First-principles data

Compound & Space group & System & Method & Remark & Result \\
\hline
interstitial In in a-C:H (36 at.% H) & - & Fermi level at mid-gap & r2SCAN+rVV10 on r2SCAN geometries & not checked against measurements; the glass is a bond-switching model; the cell was lower at charge 0, which isn't counted & energetically favoured charge state 1 e \\
an extra Ru atom in amorphous Zn2SiO4 & - & Fermi level at mid-gap & PBEsol on r2SCAN geometries & not checked against measurements; a learned potential made the glass & energetically favoured charge state 1 e \\
Al interstitial in a-TeO2 & - & Fermi level at mid-gap & HSE06 on r2SCAN geometries & not checked against measurements; a learned potential made the glass & energetically favoured charge state 3 e \\
Al interstitial in a-Ga2O3 & - & Fermi level at mid-gap & HSE06 on r2SCAN geometries & not checked against measurements; a learned potential made the glass & energetically favoured charge state 3 e \\
additional Mo atom dissolved in a-SiC:H (42% H) & - & Fermi level at mid-gap & DD-PBE0 on r2SCAN geometries & not checked against measurements; the glass is a bond-switching model; no lower charge was tried & energetically favoured charge state 0.00 e \\
Ru interstitial in a-InGaZnO4 & - & Fermi level at mid-gap & HSE06 on r2SCAN geometries & not checked against measurements; a learned potential made the glass; the cell was lower at charge +3, which isn't counted & energetically favoured charge state 4 e \\
an extra La atom in amorphous SiO2 with one OH group to six Si & - & Fermi level at mid-gap & DD-PBE0 on r2SCAN geometries & not checked against measurements; the glass is a bond-switching model & energetically favoured charge state 1 e \\
Ga interstitial in a-Al2O3 & - & Fermi level at mid-gap & PBEsol on r2SCAN geometries & not checked against measurements; a learned potential made the glass; this method may prefer other sites & energetically favoured charge state 1 e \\
an extra Al atom in organosilicate glass (SiCOH) with one methyl group to three Si & - & Fermi level at mid-gap & HSE06 on r2SCAN geometries & not checked against measurements; the glass is a bond-switching model & energetically favoured charge state 1 e \\
interstitially incorporated Cu in H-containing amorphous SiBCN (8% H) & - & Fermi level at mid-gap & HSE06 on r2SCAN geometries & not checked against measurements; the glass is a bond-switching model; no lower charge was tried; the guest binds to a flaw of the glass in some cells & energetically favoured charge state -1 e \\
Ge & Fd-3m, No. 227 & substitutional Cu on the Ge site at the 90° Shockley partial dislocation, Burgers vector 1/6⟨112⟩, line along ⟨110⟩, glide plane (111), core structure: glide set, with the double-period reconstruction, one defect per 16.1 Å of line & HSE06 on r2SCAN geometries & not checked against measurements; an electronic state is unsure & most stable charge state at the dislocation core with the Fermi level at mid-gap -1 e; ground-state charge of the defect in bulk material away from the dislocation, EF at the middle of the band gap -2 e; +1/0 charge-state transition energy in the bulk crystal, away from the dislocation, referenced to the bulk valence band edge 0.02 eV; 0/-1 charge-state transition energy in the bulk crystal, away from the dislocation, referenced to the bulk valence band edge 0.10 eV; -1/-2 charge-state transition energy in the bulk crystal, away from the dislocation, referenced to the bulk valence band edge 0.36 eV; -2/-3 charge-state transition energy in the bulk crystal, away from the dislocation, referenced to the bulk valence band edge 0.55 eV \\
Na interstitial in a-Al2SiO5 & - & Fermi level at mid-gap & DD-PBE0 on r2SCAN geometries & not checked against measurements; a learned potential made the glass & energetically favoured charge state 1 e \\